Simulation summary

cubic ordered K0.5Na0.5 (Pm-3m) was studied in r²SCAN (remark: doubtful: it includes the strain energy of another functional's geometry), where its mixing enthalpy (reference states: Na and K, both in space group Im-3m) equals 23.92 meV atom⁻¹.